Simulation summary

With HISS, we obtain for the N-H pair (N_O–H_i) in monoclinic HfO2 (space group P21/c) (on the O site with 3 Hf neighbours at a mean 2.08 Å, net spin 1 μB at charge +3 and 0 μB at charge +2, in a metastable form at charge +2) (remark: one charge is never the lowest (negative U); it has rearranged away from the named sites; the pair isn't bound at some charges; such barriers missed their lab check, and real ones can be far lower) a Marcus capture barrier (electron capture at charge +3) of 0.92 eV.
Calculations on the Si-vacancy pair (Si_Ga–V_N) in wurtzite GaN (net spin 1 μB at charge +3 and 0 μB at charge +2, in a metastable form at charge +2) with DFT-r2SCAN (remark: one charge is never the lowest (negative U); the pair isn't bound at some charges; one charge would lose its carrier to a band; from an extrapolated curve; such barriers missed their lab check, and real ones can be far lower) yield a Marcus capture barrier (electron capture at charge +3) of 0.80 eV and a Marcus capture barrier (hole capture at charge +2) of 0.28 eV.
Calculations on Te at a substitutional site (Te_Si) in c-Si (net spin 1 μB at charge +1 and 0 μB at charge 0) with HISS (remark: such barriers missed their lab check, and real ones can be far lower) yield a Marcus capture barrier (electron capture at charge +1) of 0.21 eV.
With DFT-r2SCAN, we obtain for C on Si's site in α-quartz SiO2 (space group P3221) (net spin 1 μB at charge +1 and 0 μB at charge 0) (remark: one vibration describes it poorly; from an extrapolated curve; such barriers missed their lab check, and real ones can be far lower) a Marcus capture barrier (electron capture at charge +1) of 2.21 eV, a classical capture barrier from the configuration-coordinate curves (hole capture at charge 0) of 0.77 eV and a Marcus capture barrier (hole capture at charge 0) of 0.50 eV.
Calculations on a substitutional Sc impurity at the Si site (Sc_Si) in beta-Si3N4 (net spin 1 μB at charge 0 and 0 μB at charge -1) with HISS (remark: such barriers missed their lab check, and real ones can be far lower) yield a Marcus capture barrier (hole capture at charge -1) of 0.00 eV.
Calculations on Se on C's site in 4H-SiC (space group P63mc) (on the hexagonal site of C, net spin 1 μB at charge +1 and 0 μB at charge 0) with HISS (remark: such barriers missed their lab check, and real ones can be far lower) yield a Marcus capture barrier (electron capture at charge +1) of 0.00 eV.
Calculations on a substitutional Hg impurity at the Zr site (Hg_Zr) in monoclinic ZrO2 (net spin 0 μB at charge 0 and 1 μB at charge -1, in a metastable form at charge -1) with DD-r2SCAN (remark: one charge is never the lowest (negative U); one vibration describes it poorly; such barriers missed their lab check, and real ones can be far lower) yield a Marcus capture barrier (electron capture at charge 0) of 0.00 eV.
With HISS, we obtain for a Ga vacancy (V_Ga) in monoclinic Ga2O3 (on the Ga site with 4 O neighbours at a mean 1.84 Å, net spin 1 μB at charge 0 and 2 μB at charge -1, in a metastable form at charge 0) (remark: one charge is never the lowest (negative U); may be a broken-symmetry spin state; the host also self-traps holes; such barriers missed their lab check, and real ones can be far lower) a Marcus capture barrier (hole capture at charge -1) of 0.01 eV.
Calculations on a substitutional Hg impurity at the Ga site (Hg_Ga) in monoclinic InGaZnO4 (space group P2/m) (with its cations ordered, net spin 1 μB at charge 0 and 0 μB at charge -1) with DFT-r2SCAN (remark: from an extrapolated curve; such barriers missed their lab check, and real ones can be far lower) yield a Marcus capture barrier (electron capture at charge 0) of 0.14 eV, a classical capture barrier from the configuration-coordinate curves (hole capture at charge -1) of 0.00 eV and a Marcus capture barrier (hole capture at charge -1) of 0.00 eV.
With DD-r2SCAN, we obtain for the C-vacancy pair (C_Si–V_Si) in zinc-blende SiGe (an ordered alloy, net spin 1 μB at charge -1 and 0 μB at charge -2) (remark: the spin is unsure; the same atoms are lower as another defect; a lower electronic state was found; such barriers missed their lab check, and real ones can be far lower) a Marcus capture barrier (electron capture at charge -1) of 0.03 eV and a Marcus capture barrier (hole capture at charge -2) of 0.43 eV.